Task: estimate the rev-vdW-DF2 on r²SCAN+rVV10 geometries result for one H2O molecule in amorphous HfO2 (at one cell's lowest site, centred 0.93 Å from the nearest atom of the undisturbed glass, closest contact H to O 1.51 Å) (remark: not checked against measurements; a learned potential made the glass; bonds of the glass change; for the intact gas, which may also react with the glass).
Answer: gas insertion energy E_ins (w.r.t. the free gas, negative for binding) 0.00 eV

Q: What does PBEsol on r²SCAN geometries give for molybdenum interstitial in amorphous GeO2 (charge +3, Fermi level at mid-gap, mean over cells' lowest sites) (remark: not checked against measurements; a learned potential made the glass)?
A: The solution energy relative to bulk Mo is 0.10 eV and the E_sol (ref. free Mo atom) is -7.02 eV.